Simulation summary

monoclinic HfO2 (space group P21/c), F on O's site next to Ti on Hf's site, on the O site with 3 Hf neighbours at a mean 2.08 Å, net spin 1 μB at charge 0 and 2 μB at charge -1 by HSE06 + one-dimensional multiphonon theory (remark: such values missed their lab check badly, and real capture can be far faster) => direct NMP electron capture cross section, 300 K, charge state 0 1.6e-14 cm², direct NMP electron capture cross section, 150 K, charge state 0 2.5e-14 cm², direct NMP electron capture cross section, 450 K, charge state 0 1.2e-14 cm², nonradiative electron capture coefficient at room temperature, direct multiphonon emission, for a center initially in charge state 0 1.5e-07 cm³/s, apparent activation energy for thermally activated electron capture, from σ_n(T) near 300 K, capture at charge 0 -0.02 eV
gallium nitride (GaN), Cd_{Ga}-Cd_{Ga} pair, net spin 2 μB at charge 0 and 1 μB at charge -1 by HSE06 + one-dimensional multiphonon theory (remark: from an extrapolated curve; near or past the s-wave limit, so it only shows fast capture; such values missed their lab check badly, and real capture can be far faster) => σ_p(T = 300 K) for direct multiphonon capture of a hole at a defect of charge -1 6.6e-13 cm², σ_p(T = 150 K) for direct multiphonon capture of a hole at a defect of charge -1 1.2e-12 cm², σ_p(T = 450 K) for direct multiphonon capture of a hole at a defect of charge -1 4.8e-13 cm², C_p (300 K, direct multiphonon capture, defect charge q = -1 before capture) 6.6e-06 cm³/s, E_a of the hole-capture cross-section σ_p(T) around 300 K (initial charge state q = -1) -0.02 eV